Calculated properties

Task: estimate the DFT (PBEsol) result for Nb_Zr in ZrAu2Al in Fm-3m, no. 225 (substituted fraction x = 1/8).
Answer: density of states within about 0.4 eV of the Fermi energy 0.439 states/eV per atom

Task: estimate the AM05 result for Si substituting for Al (3-fold site) in La3Al2I2 in P-1 (1 in 8).
Answer: density of states within about 0.4 eV of the Fermi energy 0.663 states/eV per atom

Q: What does r2SCAN+SOC give for Cl_Se in Y4AsSe3 in Pm-3m, no. 221 (substituted fraction x = 1/12)?
A: The density of states within about 0.4 eV of the Fermi energy is 0.451 states/eV per atom.

Task: estimate the r2SCAN+rVV10 result for TiPtSeSTe2 in P1, no. 1.
Answer: density of states within about 0.4 eV of the Fermi energy 0.231 states/eV per atom and TiPtSe2Te2–TiPtS2Te2 mixing energy (Cm endmembers as reference) -0.163 meV atom⁻¹

Task: estimate the optPBE-vdW result for Ga_Sn in SnPt4Se10 in P-3m1, no. 164 (substituted fraction x = 1/4).
Answer: density of states within about 0.4 eV of the Fermi energy 0.216 states/eV per atom

Task: estimate the DFT-LDA result for Li_Ni in NiCuGa4 in Fmmm, no. 69 (substituted fraction x = 1/4).
Answer: density of states within about 0.4 eV of the Fermi energy 0.400 states/eV per atom

Q: What does HSE06 hybrid DFT give for a neutral Al-on-Rh antisite in TiRh4Zn2Al in P4/mmm (32-atom cell)?
A: The density of states within about 0.4 eV of the Fermi energy is 0.219 states/eV per atom.

Task: estimate the DFT (PBEsol) result for Au_Pd in Ti2IrPdCu2Al2 in P-4m2, no. 115 (substituted fraction x = 1/4).
Answer: density of states within about 0.4 eV of the Fermi energy 0.519 states/eV per atom

Task: estimate the DFT-LDA result for Cu_i^{×} in CaCu2Zn9 in P6/mmm, no. 191 (36-atom supercell).
Answer: density of states within about 0.4 eV of the Fermi energy 0.248 states/eV per atom

Task: estimate the OFR2 result for SrIn5 in F-43m, no. 216.
Answer: density of states within about 0.4 eV of the Fermi energy 0.557 states/eV per atom

Q: What does DFT (PBEsol) give for Mo4CrW3Mn4Al4 in P-43m, no. 215 (remark: not the ground state)?
A: The density of states within about 0.4 eV of the Fermi energy is 0.906 states/eV per atom, the spin polarization around the Fermi energy is -22.31 %, the max. atomic spin moment m_s is 1.978 μ_B, the MoCrMnAl–MoWMnAl mixing energy (F-43m endmembers as reference) is 6.775 meV atom⁻¹, the isotropic shear modulus μ (Hill approximation) is 79.28 GPa and the Hill-averaged Young's modulus is 210.2 GPa.

Task: estimate the HSE06 hybrid DFT result for NbCo2 in P63/mmc.
Answer: density of states within about 0.4 eV of the Fermi energy 0.485 states/eV per atom, spin polarization around the Fermi energy -8.24 % and max. atomic spin moment m_s 2.063 μ_B

Q: What does DFT (PBEsol) give for Pd8Bi3P in Cm, no. 8?
A: The density of states within about 0.4 eV of the Fermi energy is 0.377 states/eV per atom.

Task: estimate the r2SCAN meta-GGA result for O_F (site 1 of 6) in PdAgF6 in P-1, no. 2 (substituted fraction x = 1/36) (remark: doubtful: the average over energy may be far from the value at the Fermi level itself, and can even change the other way).
Answer: density of states within about 0.4 eV of the Fermi energy 0.442 states/eV per atom

Task: estimate the r2SCAN meta-GGA result for Sb substituting for Cr (6-fold site) in Cr3GaC2 in P63/mmc (1 in 24).
Answer: density of states within about 0.4 eV of the Fermi energy 0.458 states/eV per atom, spin polarization around the Fermi energy 46.42 %, total spin magnetic moment of the cell 43.28 μ_B and max. atomic spin moment m_s 2.173 μ_B

Q: What does DFT-LDA give for Zr7TiCo4 in Imma, no. 74 (dopants on mutually distant sites)?
A: The density of states within about 0.4 eV of the Fermi energy is 1.187 states/eV per atom.